Computed values

WReSe<sub>3</sub>Te (P3m1, No. 156)
functional: DFT-LDA
density of states within about 0.2 eV of the Fermi level: 0.593 states/eV per atom
largest spin moment on one atom: 0.001 μB

Ti2CCd (P63/mmc)
functional: DFT-LDA
density of states within about 0.2 eV of the Fermi level: 0.646 states/eV per atom

HfNi2 (Immm), on the lattice of VNi2
functional: DFT (PBE)
density of states within about 0.2 eV of the Fermi level: 0.583 states/eV per atom
mean Fermi velocity: 4.592 10⁵ m/s

NbTi<sub>3</sub>Al<sub>4</sub> (Pmmm, No. 47), fixed NbTi<sub>3</sub>Si<sub>4</sub> cell
functional: DFT (PBE)
density of states within about 0.2 eV of the Fermi level: 0.738 states/eV per atom

ReSSe (P6<sub>3</sub>mc, No. 186), under 2 GPa
functional: DFT-LDA
remark: doubtful: the k-mesh, or the interpolation on it, may be too coarse
density of states within about 0.2 eV of the Fermi level: 0.695 states/eV per atom

CaNi<sub>5</sub> (P6/mmm, No. 191)
functional: LAK
density of states within about 0.2 eV of the Fermi level: 0.890 states/eV per atom
spin polarisation near the Fermi level: -72.03 %
largest spin moment on one atom: 0.664 μB

Hf<sub>3</sub>N<sub>2</sub> (R3m, No. 160), +1.6% (10-10) biaxial strain, out-of-plane dimension fixed
functional: DFT (PBE)
density of states within about 0.2 eV of the Fermi level: 0.595 states/eV per atom
energy relative to the unstrained cell: 10.46 meV/atom
mean in-plane stress, positive in tension: 7.393 GPa

Cs<sub>2</sub>AuTlI<sub>6</sub> (P4/mmm, No. 123)
functional: DFT (PBE)
density of states within about 0.2 eV of the Fermi level: 0.344 states/eV per atom

HfMoCN (P3m1, No. 156)
functional: LAK
density of states within about 0.2 eV of the Fermi level: 0.362 states/eV per atom
mean Fermi velocity: 3.557 10⁵ m/s

Pb<sub>3</sub>Si (R3m, No. 160), fixed Sn<sub>3</sub>Si cell
functional: LAK
density of states within about 0.2 eV of the Fermi level: 0.210 states/eV per atom

Ti<sub>5</sub>C<sub>2</sub>N<sub>3</sub> (C2/m, No. 12)
functional: DFT (PBEsol)
density of states within about 0.2 eV of the Fermi level: 0.338 states/eV per atom

ordered PtSn<sub>0.5</sub>Si<sub>0.5</sub> (Pmn2<sub>1</sub>, No. 31), -2% biaxial strain parallel to (001)
functional: DFT (PBEsol)
density of states within about 0.2 eV of the Fermi level: 0.269 states/eV per atom
mean in-plane stress, positive in tension: -5.116 GPa